First-principles data

formula	system	method	remark	result
gaseous SiI(NMe2)2	name: bis(dimethylamido)iodosilicon	r2SCAN-D4//ωB97X-D3(BJ)	not checked against measurements	vertical ionization energy 6.92 eV; adiabatic ionization energy 5.87 eV; vertical electron affinity 0.78 eV; adiabatic electron affinity 1.78 eV; anion vertical detachment energy 2.54 eV
SiHF2 adsorbed on the Co/Si-terminated CoSi(100) surface	-	rev-vdW-DF2	-	net Bader charge on the adsorbate -0.05 e; work function change on adsorption (one adsorbate per 1.17 nm²) 0.35 eV; highest harmonic wavenumber of the adsorbate 1699 cm-1
CH3C(CH2)CH3 adsorbed on the Al/Ni-terminated NiAl(110) surface	-	detailed balance with unit sticking on rev-vdW-DF2	this method missed its lab check on binding energies	log10 of the desorption rate constant in s⁻¹ (200 °C) 11.0; log10 of the desorption rate constant in s⁻¹ (300 °C) 11.7; log10 of the desorption rate constant in s⁻¹ (400 °C) 12.2
the reaction AlF2I* → AlFI* + F* on Al/Rh-terminated RhAl(110)	-	harmonic transition-state theory on rev-vdW-DF2	this method missed its lab check on barriers; a pose with a barely broken bond is lower	log10 of the forward rate constant in s⁻¹ (200 °C) 7.0; log10 of the forward rate constant in s⁻¹ (300 °C) 8.1; log10 of the forward rate constant in s⁻¹ (400 °C) 8.9; log10 of the backward rate constant in s⁻¹ (300 °C, per site at unit coverages) 9.6
45° asymmetrical (-3 0 -1)//(5 -3 4) boundary in C11b-structured WSi2	-	r2SCAN + Landauer transport	this method missed its lab check on pure metals' clean boundaries; sensitive to the cell, as the crystal has few channels; a form of nearly equal energy has another resistance	specific resistance 24.3 fΩ m²; mean electron reflection probability (incident from the (-3 0 -1) grain) 76.4 %; mean electron reflection probability (incident from the (5 -3 4) grain) 77.5 %; Landauer conductance per area 0.03163 ×10¹⁵ S/m²
Al:HfO2 (polar Pca2_1, 12.5% cation substitution, adjacent cation planes ⊥ a filled in sequence, compensating vacancies on 3.12% of O sites)	fully relaxed Hf28Al4O62 supercell	LDA	-	mean static permittivity (at fixed strain) 25.6; static permittivity along the long axis a (at fixed strain) 19.4; static permittivity along b (at fixed strain) 24.7; static permittivity along the polar axis c (at fixed strain) 32.5
wurtzite AlN(0001) capacitor with shorted IrAl(110) electrodes	8 cation planes thick, CsCl-type IrAl strained to fit the film, abrupt single-domain model, polarized from bottom to top, with one N moved from the film's outermost layer into the electrode at the top interface, one per 83 Å², neutral cell	PBEsol on r2SCAN+rVV10 geometries	not checked against measurements; the electrode is strained by up to 5.8%	energy to move that N into the electrode 3.94 eV
free-standing GaS monolayer with Zn at the Ga site	-	HSE06	such values missed their lab check	transition level above valence band (+1/0) 0.88 eV; transition level below conduction band (+1/0) 2.36 eV; transition level relative to the vacuum level (+1/0) -5.89 eV; transition level above valence band (0/-1) 1.27 eV; transition level below conduction band (0/-1) 1.97 eV; transition level relative to the vacuum level (0/-1) -5.50 eV
C + Ga system (two neutral atoms in free space)	lowest state found, referenced to the free atoms	scalar-relativistic ωB97M-V	not checked against measurements	interaction energy (0.4 Å apart) 763.9 eV; interaction energy (0.45 Å apart) 543.6 eV; interaction energy (0.5 Å apart) 389.3 eV; interaction energy (0.6 Å apart) 210.5 eV; interaction energy (0.7 Å apart) 121.9 eV; interaction energy (0.8 Å apart) 74.18 eV
gaseous Zr(MeCp)2(OMe)	name: methoxobis(methylcyclopentadienyl)zirconium	PBE0-D3(BJ)//ωB97X-D3(BJ)	not checked against measurements; more diffuse functions might bind the anion more	adiabatic electron affinity 0.06 eV; anion vertical detachment energy 0.15 eV
the gas-phase ion-pair formation e⁻ + C2H → CH⁺ + C⁻ + e⁻	parent molecule: ethynyl radical	PBE0-D3(BJ)//ωB97X-D3(BJ)	not checked against measurements	thermochemical threshold energy at 0 K 17.31 eV
amorphous InGaZnO4 of low density (5.53 g/cm³)	Zn atom (bonded to 4 O and 1 H; to 5 O without the defect; 1.70 Å from the defect) at interstitial H (charge -1; as H on metal; nearest metals Zn at 1.6 Å, Zn at 1.7 Å, In at 3.2 Å, In at 3.4 Å and Zn at 3.4 Å)	LAK on r2SCAN geometries	such values missed their lab check; a learned potential made the glass; usually not the lowest form at this charge	quadrupole coupling C_Q of ⁶⁷Zn 14.2 MHz